First-principles data

When interstitial oxygen near the interfaces of SiO₂ with the two polar faces of 4H-SiC (model 3) (0.7 Å into the amorphous SiO2 from interface 1, the Si face, (0001), of 4H-SiC against SiO2, bonded to 1 C + 1 Si at charge +2, bonded to 2 Si at charge -2) is calculated with TASK (remark: one site in one model; shallow levels aren't counted), the trap charge state in equilibrium with E_F at E_v of 4H-SiC is 2 e and the stable charge state for E_F at the 4H-SiC conduction band minimum is 0.00 e.
When interstitially incorporated O close to where the Al₂O₃ film meets the 4H-SiC(0001) substrate (0.4 Å into the amorphous Al2O3 from interface 2, the C face, (000-1), of 4H-SiC against Al2O3, bonded to 3 Si at charge +2, bonded to 2 Al + 1 C at charge -2) is calculated with DFT-r2SCAN (remark: one site in one model; shallow levels aren't counted; includes a wider rearrangement of the stack; the defect moves or rebonds away from this site; its depth differs with its charge), the trap charge state in equilibrium with E_F at E_v of 4H-SiC is 2 e and the stable charge state for E_F at the 4H-SiC conduction band minimum is -2 e.